Simulation summary

| Crystal | System | Functional | Remark | O 1s XPS binding energy shift (initial-state approximation) referenced to the mean of all O sites in the defect-free film [eV] | Defect-induced initial-state shift in the O 1s binding energy of the same atom [eV] |
|---|---|---|---|---|---|
| InGaZnO4 quenched into the amorphous state at 270 K ps⁻¹ | O atom (bonded to 1 In and 3 Zn; 3.65 Å from the defect) at an O vacancy holding one H (charge +1; as H on metal; the missing O was bonded to 2 In and 2 Zn; nearest metals Zn at 1.7 Å, Zn at 2.0 Å, In at 2.1 Å, In at 3.0 Å and In at 3.5 Å) | r²SCAN | not checked against measurements; a learned potential made the glass; without the cell's charged background, about 0.2 eV higher per unit of positive charge; with the core hole its sign may differ | -0.01 | -0.14 |